## ZrTaSi [Fmmm]
r2SCAN results
G: 120 GPa
Young's modulus E: 293 GPa

## Zr6CuSn2 [I4/mcm]
r2SCAN+rVV10 results
G: 50 GPa
Young's modulus E: 132 GPa

## orthorhombic DyScRu4Si2C2 [Amm2]
PBEsol results
G: 75 GPa
Young's modulus E: 201 GPa

## trigonal Ti4Ta9V5Ge6C12 [P3m1]
r2SCAN results
G: 123 GPa
Young's modulus E: 311 GPa